Simulation summary

- CuAu-ordered AlAs2Ga in P-4m2, #115, silicon in an interstitial position, chemically ordered alloy: DD-RSH-CAM nearest-neighbor Si-Ga distance (charge state -2) 2.29 angstrom